First-principles data

According to Stillinger-Weber (force field), ordered ZnS$_{0.2}$Te$_{0.8}$ [R3m] (under +1.12% shear between [11$\bar{2}$0] and [0001]) has a strain energy per atom of 0.242 meV per atom and a shear stress of 0.260 GPa. According to BLYP, YLuV$_2$Se$_8$ [I$\bar{4}$] (under biaxial strain of +0.75% in the (001) plane) has a volume of 26.8 Å³/atom. According to SevenNet-0 (machine-learned potential), Cs$_2$Ti$_2$O$_5$ [C2/m] (remark: without LO-TO splitting) has a top zone-centre optical mode of 886 cm-1. At the r2SCAN meta-GGA level, CuIn$_2$ [Fm$\bar{3}$m] (remark: doubtful: differences from other cells or methods may come from unequal k-meshes, smearings or other settings) shows an orientation-averaged linear thermal expansion coefficient α$_L$(300 K) of 19.06 ×10⁻⁶ K⁻¹ and a thermodynamic Grüneisen parameter γ$_{th}$ at 300 K of 2.041. At the PET-MAD-S 1.6 (machine-learned potential) level, Al2PAs [P3m1] (at 0.5 GPa) shows a volume of 21.6 Å³/atom. According to PBEsol+SOC, WCuSe$_2$ [P6$_3$mc] has an average DOS within approximately ±0.2 eV of the Fermi level of 0.399 states/eV per atom. At the DFT-LDA level, Ba2ScRuO6 [Fm-3m] (remark: not the ground state; doubtful) shows a volume of 12.8 Å³/atom. At the HISS level, BaSrZr$_2$O$_6$ [Imm2] (remark: doubtful) shows a directionally averaged hole effective mass (harmonic mean) of 2.051 m_e.